Simulation summary

With PET-OMat-S (machine-learned potential), we obtain for Sn4S5Te2Se (space group Cm) an average volume per atom of 27.4 Å³ per atom.
With PBE, we obtain for the (001) surface plane of monoclinic potassium iron selenide (KFeSe2) (space group C2/c) (7.8 Å film) (remark: not the ground state) a magnetic moment of 0.62 μB per atom.